Simulation summary

InAgSc (space group P63/mmc) was studied in r²SCAN, where its bare intraband plasma frequency ħω_p equals 5.04 eV, its minimum Drude plasma frequency over polarization directions equals 4.02 eV, its lowest plasmon frequency equals 6.55 eV, its plasmonic quality factor −ε1/ε2 at 633 nm equals 0.44, its solar-weighted absorptance of an optically thick sample equals 44 % and its fraction of daylight transmitted by a 10-nm-thick film equals 37 %.
Within r²SCAN, Cu10YBa (space group Pmmm) is found to have a bare intraband plasma frequency ħω_p of 4.67 eV, a minimum Drude plasma frequency over polarization directions of 3.59 eV, a lowest plasmon frequency of 10.09 eV, a plasmonic quality factor −ε1/ε2 at 633 nm of 0.74, a solar-weighted absorptance of an optically thick sample of 31 % and a fraction of daylight transmitted by a 10-nm-thick film of 40 %.
Sn3Ga2Mg4 (space group P-1) was studied in r²SCAN, where its bare intraband plasma frequency ħω_p equals 7.19 eV, its minimum Drude plasma frequency over polarization directions equals 5.95 eV, its lowest plasmon frequency equals 13.01 eV, its plasmonic quality factor −ε1/ε2 at 633 nm equals 1.0, its solar-weighted absorptance of an optically thick sample equals 22 % and its fraction of daylight transmitted by a 10-nm-thick film equals 22 %.
Within r²SCAN, Ga4RhRu2Y (space group R-3m) is found to have a bare intraband plasma frequency ħω_p of 3.91 eV, a minimum Drude plasma frequency over polarization directions of 1.70 eV, a lowest plasmon frequency of 17.81 eV, a solar-weighted absorptance of an optically thick sample of 44 %, a fraction of daylight transmitted by a 10-nm-thick film of 24 % and a hyperbolic bandwidth of 0.07 eV.
Within r²SCAN, ZnCu5Mg2 (space group P4/mmm) is found to have a bare intraband plasma frequency ħω_p of 8.56 eV, a minimum Drude plasma frequency over polarization directions of 8.48 eV, a lowest plasmon frequency of 13.24 eV, a plasmonic quality factor −ε1/ε2 at 633 nm of 7.1, a solar-weighted absorptance of an optically thick sample of 17 % and a fraction of daylight transmitted by a 10-nm-thick film of 60 %.
Within r²SCAN, AlTi2Hf (space group Cmcm) is found to have a bare intraband plasma frequency ħω_p of 1.60 eV, a minimum Drude plasma frequency over polarization directions of 1.44 eV, a lowest plasmon frequency of 16.28 eV, a solar-weighted absorptance of an optically thick sample of 42 %, a fraction of daylight transmitted by a 10-nm-thick film of 20 % and a hyperbolic bandwidth of 0.00 eV.
Within r²SCAN, CaAg2Si2 (space group P4/nmm) is found to have a bare intraband plasma frequency ħω_p of 5.40 eV, a minimum Drude plasma frequency over polarization directions of 4.97 eV, a lowest plasmon frequency of 13.17 eV, a plasmonic quality factor −ε1/ε2 at 633 nm of 1.1, a solar-weighted absorptance of an optically thick sample of 36 % and a fraction of daylight transmitted by a 10-nm-thick film of 50 %.
Al4Sc3 (space group Immm) was studied in r²SCAN, where its bare intraband plasma frequency ħω_p equals 3.81 eV, its minimum Drude plasma frequency over polarization directions equals 2.78 eV, its lowest plasmon frequency equals 14.77 eV, its solar-weighted absorptance of an optically thick sample equals 44 %, its fraction of daylight transmitted by a 10-nm-thick film equals 26 % and its hyperbolic bandwidth equals 0.00 eV.
Within r²SCAN, CuFe4Ta (space group F-43m) is found to have a bare intraband plasma frequency ħω_p of 3.59 eV, a lowest plasmon frequency of 16.54 eV, a solar-weighted absorptance of an optically thick sample of 38 %, a fraction of daylight transmitted by a 10-nm-thick film of 18 % and a mean imaginary part of the interband dielectric function from 800 to 2500 nm of 53.
RhPd5Sn2 (space group Pbam) was studied in r²SCAN, where its bare intraband plasma frequency ħω_p equals 2.81 eV, its minimum Drude plasma frequency over polarization directions equals 2.74 eV, its plasmonic quality factor −ε1/ε2 at 633 nm equals 0.38, its solar-weighted absorptance of an optically thick sample equals 36 %, its fraction of daylight transmitted by a 10-nm-thick film equals 16 % and its hyperbolic bandwidth equals 0.00 eV.
RuDySi (space group Pnma) was studied in r²SCAN, where its bare intraband plasma frequency ħω_p equals 2.90 eV, its minimum Drude plasma frequency over polarization directions equals 2.04 eV, its lowest plasmon frequency equals 17.54 eV, its solar-weighted absorptance of an optically thick sample equals 49 %, its fraction of daylight transmitted by a 10-nm-thick film equals 27 % and its hyperbolic bandwidth equals 0.00 eV.
LaMg3Ga2 (space group Immm) was studied in r²SCAN, where its bare intraband plasma frequency ħω_p equals 2.27 eV, its minimum Drude plasma frequency over polarization directions equals 2.15 eV, its lowest plasmon frequency equals 12.22 eV, its solar-weighted absorptance of an optically thick sample equals 39 %, its fraction of daylight transmitted by a 10-nm-thick film equals 15 % and its hyperbolic bandwidth equals 0.00 eV.